nitrogen substituting for oxygen near the interface of amorphous Al$_2$O$_3$ on amorphous InGaZn$_4$O$_7$, a-InGaZn$_4$O$_7$ side, 1.0 Å from interface 1, local coordination 1 Al + 2 Ga + 1 Zn by HSE06 hybrid DFT (remark: one site in one model; a metastable level; the glass itself may hold the carrier; includes a wider rearrangement of the stack; this method missed its lab check; includes rebonding) => unrelaxed trap level (+3 → +2, initial-state geometry) above the valence band top of amorphous InGaZn$_4$O$_7$ 2.47 eV, E$_{relax}$ after vertical transition (+3 → +2) 1.53 eV, unrelaxed trap level (+2 → +3, initial-state geometry) above the valence band top of amorphous InGaZn$_4$O$_7$ -0.39 eV, E$_{relax}$ after vertical transition (+2 → +3) 1.34 eV, configuration-coordinate difference ΔQ between the +3 and +2 charge states 5.0 amu^½ Å
interstitial-type O defect near the boundary of non-crystalline HfO$_2$ on non-crystalline InGaZn$_4$O$_7$, 4.0 Å deep in the amorphous InGaZn$_4$O$_7$ measured from interface #2, number of bonds: 1 to O for charge +2 e, 4 to Zn for charge -2 e by HSE06 hybrid DFT (remark: one site in one model; a metastable level; this method missed its lab check; includes rebonding) => unrelaxed trap level (-1 → -2, initial-state geometry) above the valence band top of amorphous InGaZn$_4$O$_7$ 3.08 eV, E$_{relax}$ after vertical transition (-1 → -2) 1.61 eV, unrelaxed trap level (-2 → -1, initial-state geometry) above the valence band top of amorphous InGaZn$_4$O$_7$ 0.37 eV, E$_{relax}$ after vertical transition (-2 → -1) 1.10 eV, configuration-coordinate difference ΔQ between the -1 and -2 charge states 11.7 amu^½ Å